Simulation summary

formula; space group; system; theory; remark; result
sodium indium germanide (NaInGe); F-43m, No. 216; Mg-for-Na substitution (MgNa), on 1 of 8 sublattice sites; HSE; -; density of states N(E) averaged over approximately E_F ± 0.4 eV 0.134 states/eV per atom
Al3Ga3Sb2PAs3; Cm, No. 8; (010) face, thickness t = 18.4 Å; r²SCAN; -; E_vac − E_CBM 4.12 eV
magnesium mercury zinc sulfide (Mg2HgZnS4); I-42m, No. 121; (100) face, thickness t = 11.3 Å; HISS+SOC; -; ionization energy 6.83 eV
aluminum tantalum niobium oxide (Al2TaNbO8); P2, No. 3; -; MACE-MPA-0+D3(BJ) (machine-learned potential); -; θ_D from the mean sound velocity 582.0 K
Rh-Zn compound RhZn7; Fm-3m, No. 225; neutral Zn vacancy defect (VZn) (next to 12 Zn), calculated in a cell of 32 atoms; r²SCAN; -; "average outward relaxation of the first-neighbor shell around the defect -0.039 angstrom; maximum atomic displacement in the host lattice 0.039 angstrom"
magnesium zinc molybdenum nitride (MgZnMo2N4); P-3m1, No. 164; C-for-N substitution (CN) (next to 3 Mg and 3 Mo), on 1 of 16 sublattice sites; optB88-vdW; doubtful: it includes the strain energy of another functional's geometry; substitutional energy 2.60 eV
molybdenum silicide (Mo3Si4); I4/mmm, No. 139; neutral Mo vacancy defect (VMo) (14-fold site), 35-atom supercell, Si-rich conditions; r²SCAN; -; formation energy 2.39 eV
Hf-Pd-Sn compound HfPdSn; P6_3mc, No. 186; -; r2SCAN+SOC; -; density of states N(E) averaged over approximately E_F ± 0.4 eV 0.221 states/eV per atom
ordered Si0.5Ge0.375Sn0.125; Cmm2, No. 35; -; CAM-B3LYP; -; "calculated widest DOS gap near the Fermi level E_F 3.051 eV; calculated E_gap (HOMO-LUMO) 3.051 eV"
Hf3Zr3TaN8; R-3m; neutral Hf vacancy, 30-atom cell, from the pure elements; vdW-DF-cx; doubtful: it includes the strain energy of another functional's geometry; formation energy 4.71 eV
ordered Hf0.5Ti0.5B2; I-4m2, No. 119; Ag-for-Ti substitution (AgTi), on 1 of 9 sublattice sites; r²SCAN; -; "a 3.221 angstrom; unit-cell parameter c 10.76 angstrom; average distance from the impurity site to the 12 nearest atoms 2.483 angstrom; relative change in volume per atom 1.124 %"
Sc-Pd-Ag-In compound Sc4Pd2AgIn; R-3m, No. 166; (10-10) face, thickness t = 5.5 Å; HSE; -; work function 3.45 eV